Calculated properties

1. GaAl5P6 in P31m: PET-OMat-S (machine-learned potential) enthalpy of mixing ΔH_mix from the P63mc end members GaP and AlP 0.892 meV atom⁻¹
2. Ga2AlP3 in Cmc21: GGA-PBEsol enthalpy of mixing ΔH_mix from the P63mc end members GaP and AlP 2.221 meV atom⁻¹